When MgPuCl6 (C2/m) is calculated with r²SCAN+rVV10, the size of the spin moment per plutonium atom with spin-orbit interaction included is 3.67 μ_B and the total spin moment (SOC included) is 3.85 μB per formula unit.

We ran r2SCAN on ordered Ag3In0.5Ga0.5 (P4/mmm) (remark: metallic, and in good metals electrons carry most of the heat) and found that its B/G is 4.38, its longitudinal wave speed c_L is 3.55 km s⁻¹, its shear wave velocity is 1.48 km s⁻¹, its average elastic wave velocity v_m is 1.68 km s⁻¹, its Debye temp. is 192 K and its theoretical minimum κ_L is 0.53 W/(m K).

When Ca2Pd4AuSb3 (P-4m2) is calculated with r2SCAN, the real part of the dielectric constant at a wavelength of 633 nm is -6.4 and the imaginary relative permittivity (2nk) at 633 nm is 10.

When Ti2NiIr2CuAl2 (P-4m2) is calculated with r2SCAN, the Drude plasma energy ħΩ_p is 2.60 eV, the root mean square (RMS) electron velocity on the Fermi surface is 3.01 ×10⁵ m/s, the ρλ is 23.1 ×10⁻¹⁶ Ω m², the minimum plasma energy ħω_p is 2.45 eV, the largest intraband plasma frequency is 2.67 eV and the resistivity scaling figure of merit ρλ for the best axis is 22.4 ×10⁻¹⁶ Ω m².

We ran r2SCAN on GdThPd2 (Amm2) and found that its bulk resistivity times mean free path along the axis where the product is largest is 16.1 ×10⁻¹⁶ Ω m² and its transport spin polarization P_t is -13 %.

We ran r²SCAN+rVV10 on TaSe2 (Pm) and found that its d_NN(Ta–Se) is 2.59 Å.

We ran HSE06 on ordered Mg0.5Hg0.5Cl2 (C2/m) and found that its calculated minimum direct band gap is 3.79 eV, its calculated band gap including spin-orbit coupling is 3.66 eV and its calculated direct band gap with SOC is 3.76 eV.

We ran r2SCAN on C22H42Si2 (P-1) and found that its band gap E_g neglecting spin-orbit coupling (r2SCAN) is 3.74 eV.

We ran r²SCAN+U on Sr4MgFe3O12 (Im-3m) and found that its fractional change in magnetic moment per fractional change in volume is 0.69 and its modulus of hydrostatic compression is 140 GPa.

When Ti2Pt3Ga (P2/m) is calculated with r2SCAN, the Ti-site V_zz is 1.41 ×10²¹ V/m², the η_Q(Ti) is 0.34, the magnitude of the Ti quadrupole coupling constant is 8.44 MHz, the highest-frequency Ti NQR line is 1.79 MHz, the Ga-site V_zz is -5.13 ×10²¹ V/m² and the η_Q(Ga) is 0.46.

We ran r2SCAN on CaMg6Ag6 (Immm) and found that its optical reflectivity R at 450 nm is 75 %, its optical reflectivity R at 550 nm is 86 %, its optical reflectivity R at 633 nm is 88 % and its optical reflectivity R at 650 nm is 88 %.

When K8HBr3Cl4 (R-3m) is calculated with r²SCAN+rVV10, the effective hole mass parallel to the ab plane is 16 m_e.